According to r2SCAN+SOC, tetragonal Ir2ZnB2 [#139] (remark: The undoped crystal's own electrons and holes change the coefficient by 10 μV/K or more up to 10²¹ per cm³ at 300 K, up to 10²¹ at 600 K and up to 10²¹ at 900 K, and the second set's often at heavier doping and lower temperature too. Those values hang on the overlap, and on giving electrons and holes the same relaxation time. r2SCAN can close a real gap. HSE06 gives these bands no gap) has a undoped Seebeck coefficient with scattering by density of states (300 K) of 22 μV/K, a undoped Seebeck coefficient with scattering by density of states (600 K) of 43 μV/K and a undoped Seebeck coefficient with scattering by density of states (900 K) of 56 μV/K.

At the r2SCAN+rVV10 level, LaAgGeTe3 [P21/m] (at 300 K) shows a median free path (heat carriers) of 15 nm, a median speed (heat carriers) of 1.5 km/s and a median lifetime (heat carriers) of 9.0 ps.

According to r2SCAN+rVV10, monoclinic YMnInSe3 [#11] has a mean phonon frequency (Y) of 139 cm-1, a mean phonon frequency (Mn) of 169 cm-1, a mean phonon frequency (In) of 50 cm-1 and a mean phonon frequency (Se) of 130 cm-1.

At the r2SCAN+U level, SnVO4 [Cmmm] (at 300 K) shows a median free path (heat carriers) of 34 nm, a median speed (heat carriers) of 4.1 km/s and a median lifetime (heat carriers) of 7.7 ps.

At the r²SCAN level, rhombohedral Ba4Ta2WO12 [#160] (remark: signs depend on the cell's orientation) shows a piezoelectric strain coefficient (d15) of -6.8 pC/N, a piezoelectric strain coefficient (d22) of -1.6 pC/N, a piezoelectric strain coefficient (d31) of -0.5 pC/N and a piezoelectric strain coefficient (d33) of -0.5 pC/N.

According to r2SCAN+SOC, electrons in the conduction band of cubic Ba3SiO5 [#215] has a Seebeck coefficient at 600 K (doping 1e+18 per cm³) of -476 μV/K, a Seebeck coefficient at 600 K (doping 1e+19 per cm³) of -281 μV/K and a Seebeck coefficient at 600 K (doping 1e+20 per cm³) of -110 μV/K.

At the r²SCAN level, rhombohedral Gd3ScO6 [#148] (at 300 K) shows a median free path (heat carriers) of 130 nm, a median speed (heat carriers) of 2.9 km/s and a median lifetime (heat carriers) of 39 ps.

According to PBEsol+SOC, hexagonal TiOsP [#189] has an electron phonon coupling lambda of 1.21, a three lowest branches share of lambda of 50 %, a superconducting temperature of 12 K, a superconducting temperature anisotropic of 13 K, a superconducting temperature by McMillan's formula of 12 K and a superconducting temperature by Allen and Dynes formula of 13 K. In experiments on TiOsP (P-62m), the superconducting temperature is 1.2 K (C22 (Fe2P type)).

According to r2SCAN+rVV10 and r2SCAN, tetragonal In2S3 [#109] has a strongest infrared line of 242 cm-1, a strongest infrared line's intensity of 561 km/mol, a total infrared intensity of 1288 km/mol and a highest polar longitudinal frequency of 365 cm-1.

According to r²SCAN, orthorhombic SrNb6O16 [#38] (remark: signs depend on the cell's orientation) has a second-harmonic coefficient (d31) of 2.14 pm/V, a second-harmonic coefficient (d32) of 0.97 pm/V and a second-harmonic coefficient (d33) of -0.29 pm/V.

According to r2SCAN+rVV10, orthorhombic KGe3As3 [#62] (at 600 K) has a lattice thermal conductivity within one 100 nm grain (a) of 0.56 W/(m K), a lattice thermal conductivity within one 100 nm grain (b) of 2.3 W/(m K) and a lattice thermal conductivity within one 100 nm grain (c) of 0.24 W/(m K).

At the r²SCAN level, rhombohedral In4SnS8 [#160] shows a static permittivity of 12.7.

According to r2SCAN+U, CaNi2F6 [P-31m] has a highest phonon frequency of 519 cm-1, a highest longitudinal phonon frequency at gamma of 519 cm-1, a mean phonon frequency of 276 cm-1, a Debye temperature of the mean phonon frequency of 529 K, a widest phonon gap of 0 cm-1 and a zero point energy of 51.3 meV/atom.

According to r²SCAN, monoclinic HgBeTe2 [#8] has a powder d of 82.1 pm/V, a largest d with pump and harmonic polarised alike of 130 pm/V and a Miller ratio of 0.132 pm/V.

According to r²SCAN, monoclinic Ca(OH)2 [#14] has a highest phonon frequency of 3742 cm-1, a highest longitudinal phonon frequency at gamma of 3742 cm-1, a mean phonon frequency of 844 cm-1, a Debye temperature of the mean phonon frequency of 1620 K, a widest phonon gap of 2406 cm-1 and a zero point energy of 157.0 meV/atom.

According to HSE06+SOC, ZnAlSbTe [R3m] has a undoped conductivity over relaxation time (900 K) of 6.8e-05 ×10¹⁸ per Ω m s.